Simulation summary

Task: estimate the SG4 result for Hf3Zr3CoSb2 in P-62m.
Answer: bulk modulus 132 GPa

Task: estimate the DFT-r2SCAN result for cubic SrTiO3 in Pm-3m (+4.5% shear strain between [001] and [110]) (remark: doubtful: two programs disagree under PBEsol).
Answer: hole mass (harmonic mean over directions) 1.174 m_e

Q: What does DFT-PBEsol give for N2 O1 Ta1 Y1 in Pmc21, no. 26 (remark: doubtful)?
A: The mean electron mass is 1.03 electron masses.

Task: estimate the DFT-PBEsol result for Ni7 Sn1 in P-6m2, no. 187 (biaxial ε∥ = -3.6%, (0001) plane).
Answer: volume 11 Å³ per atom

Task: estimate the WC result for Ni3 Pt1 Si2 in P-6m2, no. 187.
Answer: density of states within about 0.2 eV of the Fermi level 0.563 states/eV per atom

Q: What does WC give for N2 Si1 Ti4 Zr1 in P-6m2, no. 187?
A: The density of states within about 0.2 eV of the Fermi level is 0.703 states/eV per atom.

Task: estimate the PET-MAD-S 1.6 (machine-learned potential) result for Cd5Se4Te in R3m.
Answer: lowest optical phonon at the zone centre (negative if imaginary) 23.27 cm⁻¹

Q: What does DFT-PBEsol give for Gd4 P1 Sn1 Te2 in P2/m, no. 10 (ordered, space group P2/m, 46% unlike pairs)?
A: The lattice constant a is 7.394 Å, the lattice constant b is 4.240 Å, the lattice constant c is 7.463 Å, the density is 7.766 g/cm³ and the mean distance to the nearest neighbour is 2.953 Å.